{"formula": "Ga8TeSe6S", "sg": "P3m1, no. 156", "case": "neutral missing selenium atom (site 3 of 6), 48-atom cell", "xc": "r²SCAN+D3(BJ)", "average outward displacement of the defect's nearest neighbors [angstrom]": -0.265, "maximum host-atom displacement [angstrom]": 0.427}
{"formula": "Ti5V3C4", "sg": "Cm, no. 8", "case": "neutral missing titanium atom (site 4 of 5), 36-atom cell", "xc": "r²SCAN", "average outward displacement of the defect's nearest neighbors [angstrom]": 0.053, "maximum host-atom displacement [angstrom]": 0.115}